compound  symmetry  system  theory  remark  result
tantalum disilicide  P6₂22, #180  C40-type, [2-1-10] tensile loading, transverse and shear stresses relaxed  DFT (PBEsol)  -  tensile stress (true) at 1% extension 3.40 GPa; tensile stress (true) at 2.5% extension 8.04 GPa; tensile stress (true) at 5% extension 14.6 GPa; tensile stress (true) at 7.5% extension 20.1 GPa; tensile stress (true) at 10% extension 24.3 GPa; tensile stress (true) at 12.5% extension 27.3 GPa
germanium nitride  P6₃/m, #176  β-Si₃N₄ structure, uniaxial tensile stress along [0001]  RPBE  -  tensile stress (true) at 1% extension 3.32 GPa; tensile stress (true) at 2.5% extension 7.86 GPa; tensile stress (true) at 5% extension 14.6 GPa; tensile stress (true) at 7.5% extension 20.0 GPa; tensile stress (true) at 10% extension 24.2 GPa; tensile stress (true) at 12.5% extension 27.3 GPa
CdS  P63mc  wurtzite structure, in tension along [2-1-10], other stresses relaxed  RPBE  -  tensile stress (true) at 15% extension 5.43 GPa; tensile stress (true) at 17.5% extension 5.88 GPa; tensile stress (true) at 20% extension 6.21 GPa; tensile stress (true) at 22.5% extension 6.41 GPa; tensile stress (true) at 25% extension 6.51 GPa; tensile stress (true) at 27.5% extension 6.47 GPa
silica  P4₁2₁2, #92  low cristobalite, [110] uniaxial tensile loading, transverse and shear stresses relaxed  DFT (r2SCAN)  -  tensile stress (true) at 1% extension 0.58 GPa; tensile stress (true) at 2.5% extension 1.50 GPa; tensile stress (true) at 5% extension 3.02 GPa
niobium nitride  Fm-3m, #225  tensile loading in the [221] direction, uniaxial stress state  RPBE  in r2SCAN the structure is unstable, or nearly so, even before it's strained  tensile stress (true) at 1% extension 1.90 GPa; tensile stress (true) at 2.5% extension 4.99 GPa; tensile stress (true) at 5% extension 9.92 GPa; tensile stress (true) at 7.5% extension 13.4 GPa; tensile stress (true) at 8.8% extension 13.6 GPa; tensile stress (true) at 10% extension 13.4 GPa
titanium nitride  Fm-3m, #225  ordered alloy with aluminum at a site fraction x = 1/8 on the titanium sublattice, neutral Ti7AlN8 cell of symmetry Fm-3m, in tension along [100], other stresses relaxed  DFT (PBEsol)  -  tensile stress (true) at 15% extension 34.5 GPa; tensile stress (true) at 17.5% extension 33.9 GPa; tensile stress (true) at 20% extension 32.7 GPa
niobium trialuminide  I4/mmm, #139  D022 lattice held at a constant hydrostatic pressure of 8 GPa and strained in tension along [100], other stresses relaxed, stress and strain counted from the state at pressure  RPBE  -  tensile stress (true) at 13.8% extension 23.9 GPa
aluminum arsenide  F-43m, #216  relaxed [111] tensile loading at a fixed hydrostatic pressure of 8 GPa, with the pressurized crystal as the stress and strain reference  DFT (r2SCAN)  -  tensile stress (true) at 15% extension 21.1 GPa; tensile stress (true) at 17.5% extension 23.1 GPa; tensile stress (true) at 20% extension 24.5 GPa; tensile stress (true) at 22.5% extension 24.7 GPa; tensile stress (true) at 25% extension 24.2 GPa
PtAl2  Fm-3m  fluorite-type structure, under a constant hydrostatic tension of 2 GPa, in tension along [111], other stresses relaxed, stress and strain counted from the hydrostatic state  DFT (PBEsol)  past the first instability in r2SCAN  tensile stress (true) at 32.5% extension 15.5 GPa; tensile stress (true) at 35% extension 15.1 GPa
zirconia  Pca2₁, #29  polar orthorhombic phase (b < c < a), tension in the [010] direction, other stresses zero  RPBE  -  tensile stress (true) at 10.6% extension 28.6 GPa
tantalum carbide  Fm-3m, #225  tensile loading in the [110] direction, uniaxial stress state  RPBE  past the first instability in r2SCAN  tensile stress (true) at 10% extension 36.2 GPa; tensile stress (true) at 12.5% extension 41.7 GPa; tensile stress (true) at 15% extension 45.8 GPa; tensile stress (true) at 17.5% extension 48.6 GPa; tensile stress (true) at 20% extension 50.3 GPa; tensile stress (true) at 22.5% extension 51.7 GPa
potassium tantalate  Pm-3m, #221  cubic perovskite, [111] uniaxial-stress tensile loading, transverse and shear stresses relaxed  DFT (PBEsol)  past the first instability in r2SCAN  tensile stress (true) at 15% extension 34.4 GPa; tensile stress (true) at 17.5% extension 39.4 GPa; tensile stress (true) at 20% extension 44.2 GPa; tensile stress (true) at 22.5% extension 48.7 GPa; tensile stress (true) at 25% extension 52.8 GPa; tensile stress (true) at 27.5% extension 56.7 GPa
molybdenum  Im-3m, #229  ordered alloy with arsenic at a site fraction x = 1/16 on the molybdenum sublattice, neutral Mo₁₅As supercell, space group Pm-3m, uniaxial tension along [100], transverse stresses relaxed  DFT (r2SCAN)  -  tensile stress (true) at 13.4% extension 24.9 GPa; tensile stress (true) at 15% extension 24.4 GPa; tensile stress (true) at 17.5% extension 20.7 GPa
zinc oxide  P6₃mc, #186  wurtzite, uniaxial strain perpendicular to the (10-10) plane, in-plane lattice parameters fixed  DFT (r2SCAN)  -  tensile stress (true) at 16.5% extension 25.8 GPa; tensile stress (true) at 18% extension 25.6 GPa; tensile stress (true) at 21% extension 13.9 GPa
aluminum nitride  F-43m, #216  tensile loading in the [100] direction, uniaxial stress state  RPBE  -  tensile stress (true) at 15% extension 36.8 GPa; tensile stress (true) at 17.5% extension 43.6 GPa; tensile stress (true) at 20% extension 50.1 GPa
silicon carbide  P6₃mc, #186  6H, uniaxial tensile stress along [2-1-10]  DFT (PBEsol)  -  tensile stress (true) at 30% extension 55.0 GPa; tensile stress (true) at 32.5% extension 54.6 GPa